Computed values

r2SCAN predicts that vacancy-compensated Sr-doped Pca2₁ ZrO₂, Sr on 6.25% of cation sites and vacancies on 3.12% of O sites ((111) film at -2% biaxial strain, one quasi-random Zr30Sr2O62 cell) (remark: not checked against measurements) has a mean strain-clamped static permittivity, electronic plus ionic of 27.2, a through-thickness static dielectric constant at fixed strain of 30.4, a ⟨ε∞⟩ of 4.89, a static relative permittivity εr along the long axis a at constant strain of 22.2, a constant-strain static dielectric constant, b-axis component of 25.7 and a static k value along the polar c axis at fixed strain of 33.9.

LDA predicts that (Al, H) co-doped rutile TiO₂ (1 Ti-site Al and 1 interstitial H in 8 f.u.) (lowest arrangement found, (101) film clamped to the lattice of SnO2, space group P1, the ideal rutile cell's axes, single domain at 0 K and fixed strain) (remark: the same calculation in r2SCAN+rVV10 missed its lab check; for one orientation of the dopants; the cell is polar, so this may be a frozen ferroelectric's response; undoped rutile TiO2 comes out much too soft) has an average static permittivity ⟨εs⟩ of 80.6, a static k value in the film thickness direction of 71.3, a static εr (E ∥ a) of 59.8, a total (electronic + ionic) dielectric constant along b of 62.2 and a static dielectric constant along c of 120.

r2SCAN gives monoclinic (P21/c) HfO2 with Sr on 3.12% of the cation sites and compensating vacancies on 1.56% of the O sites (clamped to the polar phase's (001) plane at 0% biaxial strain, in its own lowest orientation, one quasi-random Hf31SrO63 cell) (remark: not checked against measurements) a mean strain-clamped static permittivity, electronic plus ionic of 17.9, a clamped out-of-plane static dielectric constant with the long axis normal to the film and the 2-fold axis in-plane of 15.3, a ⟨ε∞⟩ of 4.52, a smallest principal static relative permittivity, strain-clamped of 14.9, an intermediate principal component of the static permittivity tensor (clamped) of 19.2 and a highest principal static relative permittivity at constant strain of 19.5.

PBEsol gives Mo-doped monoclinic HfO₂ (P21/c) with 12.5% of cation sites doped and charge-compensating cation vacancies on 6.25% of cation sites (stress-free, one quasi-random Hf26Mo4O64 cell) a mean strain-clamped static permittivity, electronic plus ionic of 20.3, a smallest principal static relative permittivity, strain-clamped of 16.6, an intermediate principal component of the static permittivity tensor (clamped) of 21.9 and a highest principal static relative permittivity at constant strain of 22.5.